Simulation summary

When a surface Mo atom (bonded to 2 O and 10 Mo, and to N of the adsorbate; 1.1 Å below the adsorbate-free surface's top heavy atom) beside intact adsorbed benzotriazole on Mo(110) surface with a 1/2 ML (2×1) oxygen overlayer in threefold sites (coverage = 0.89/nm2) is calculated with PBEsol ΔSCF on r2SCAN+rVV10 geometries (remark: its lab check passed, but had no case like this), the Mo 3d5/2 binding energy (referenced to the Fermi level, calibrated to one measured line) is 228.36 eV and the molybdenum 3d5/2 core-electron binding energy shift (ΔCEBE) from the same level in the substrate is 0.46 eV.